I₄TlV (P1̄, No. 2)
functional: r2SCAN+U+rVV10
iodine 5p band centre (filled states only, valence band top at zero): -2.32 eV

U3Ni4Si4 (Immm)
functional: r2SCAN
Ni–Si nearest-neighbor distance: 2.26 angstrom
U–Ni nearest-neighbor distance: 3.00 angstrom
U–Si nearest-neighbor distance: 3.02 angstrom

Au₄Ba₃In₄ (Immm, No. 71)
functional: r2SCAN
wavelength of the dip in reflectivity: 630 nm
reflectance at the dip: 51 %

Ga₂Ir₂LaY (P3̄m1, No. 164)
functional: r2SCAN
EFG Vzz (Ga): 16.5 ×10²¹ V/m²
electric field gradient asymmetry η at the gallium nucleus: 0.00
magnitude of the Ga quadrupole coupling constant: 68.1 MHz
position of the highest-frequency peak in the gallium NQR spectrum: 34.1 MHz

IrLa₄SSe₂ (P2/m, No. 10)
functional: r2SCAN+rVV10
formation energy: -1.93 eV/atom

CoIr₂Ni₄ (C2/m, No. 12)
functional: r2SCAN
volume per atom: 11.8 Å³/atom

Ca₅Pd₂Sb (I4/mcm, No. 140)
functional: r2SCAN
unscreened intraband plasma energy: 2.29 eV
minimum Drude plasma frequency over polarization directions: 1.88 eV
lowest plasmon energy ħω_pl: 10.68 eV
solar absorptance αs (opaque): 52 %
visible light transmittance of a 10 nm film: 45 %
hyperbolic spectral bandwidth Δ(ħω): 0.00 eV

Li2GeAt4 (C2/m)
functional: r2SCAN+rVV10
electron effective mass mn* (density of states): 0.27 m0
CB effective density of states at 300 K: 3.4e+18 per cm³
energy separation to the next conduction band: 0.88 eV
mh*: 0.82 m0
mh* (DOS): 1.4 m0
effective valence band density of states (300 K): 4.3e+19 per cm³

AlCuPdZr (P3̄m1, No. 164)
functional: r2SCAN
Drude plasma energy ħΩ_p: 3.63 eV
Fermi-surface rms average of vF: 3.95 ×10⁵ m/s
interconnect figure of merit ρλ: 16.1 ×10⁻¹⁶ Ω m²
minimum plasma energy ħω_p: 2.13 eV
highest plasma frequency ωp in any direction: 4.18 eV
ρ0λ along the best axis: 12.5 ×10⁻¹⁶ Ω m²

K3NpTi2Te6 (C2/m)
functional: r2SCAN+rVV10
effective valence band density of states (300 K): 9e+19 per cm³
energy offset ΔE to the next same-spin valence band: 0.03 eV
energy distance to the opposite-spin VBM: 0.58 eV

FO₄VZr (C2/m, No. 12)
functional: r2SCAN
average electron effective mass: 1.70 m0

C₉H₇BrCl₃N₃ (P2₁, No. 4)
functional: r2SCAN+rVV10
electron effective mass mn* (density of states): 4.0 m0
CB effective density of states at 300 K: 2e+20 per cm³
energy separation to the next conduction band: 0.17 eV
mh*: 6.5 m0
mh* (DOS): 7.6 m0
effective valence band density of states (300 K): 5.3e+20 per cm³